Simulation summary

MnCoNi10 [C2/m] by LDA (remark: doubtful: it includes the strain energy of another functional's geometry) -> formation energy 0.0 eV per atom
VMoS₄ [Pm] by r²SCAN+D3(BJ) (remark: without LO-TO splitting) -> highest zone-center phonon 420 cm⁻¹
monoclinic NaN₃ by MN12-SX -> calculated smallest direct gap 5.875 eV
Ti₃Sn [Pm3̄m], +0.5% uniaxial strain along [111] by HSE06 -> calculated band gap 0.0 eV
Ta₂RuCN₂ [Pm] by HSE06 -> formation energy -0.3 eV per atom
Fr2LuInI6 [Fm-3m] by r²SCAN+D4 -> volume 49 Å³ per atom
CsRb₂ReO₄ [I4̄], +0.8% biaxial strain in the (001) plane by PBEsol -> static dielectric constant 9
AlSnGe₂C₃N [Pm] by RPA@r²SCAN -> formation energy 0.1 eV per atom
Cu3Au-type TiIr₃, at 2 GPa by HSE12 (remark: without LO-TO splitting) -> highest zone-center phonon 211 cm⁻¹
AlAsGeSe [P3m1] by rVV10 -> calculated smallest direct gap 0.507 eV
WNi₃Mg₂ [P4/mmm] by PBEsol -> density of states within about 0.2 eV of the Fermi level 0.574 states/eV per atom, shear modulus (Hill average) 70.65 GPa, Young's modulus (Hill average) 180.5 GPa, elastic constant C11 259.2 GPa, elastic constant C12 58.15 GPa, elastic constant C13 105.7 GPa
Cs₃Au₂I [Immm], on the lattice of Cs3Au2Br by HSE06 -> lowest optical phonon at the zone centre (negative if imaginary) 25.43 cm⁻¹
In₄AlP₂As₃ [R3m] by HSE06 -> calculated band gap 1.0 eV
Ge₂Te₅ [C2/m] by PBEsol -> calculated band gap 0.0 eV
chalcopyrite CuAlTe₂, -3% biaxial strain in the (100) plane by r2SCAN -> lowest optical phonon at the zone centre (negative if imaginary) 56.88 cm⁻¹
Zn₄S₂SeTe [I4̄2m] by M06-SX -> calculated band gap 2.4 eV
SrSbO₂Cl [Cmcm] by GAM -> electron effective mass 0.79 electron masses
Mo₂N [P3̄1m] by PBEsol -> lowest optical phonon at the zone centre (negative if imaginary) 142.8 cm⁻¹
Ca2HgNSb [P4/mmm] by HSE12 -> volume 22 Å³ per atom
Cd₆SeS₅ [P6̄2m] by PBEsol (remark: without LO-TO splitting) -> highest zone-center phonon 249 cm⁻¹
PbB2HfO6 [R-3] by r²SCAN+rVV10 -> hole mass (harmonic mean over directions) 1.606 m_e
Mg3Pd3Zn2 [Immm] by HISS (remark: doubtful: it relaxed to a cell whose proportions differ from the given one's by over 8%) -> calculated band gap 0.0 eV
CsNaMg₂SbAs [Imm2] by r2SCAN -> calculated band gap 1.3 eV
A15 Cr₃Pt [Pm3̄n], at 3 GPa by PBEsol -> lowest optical phonon at the zone centre (negative if imaginary) 88.23 cm⁻¹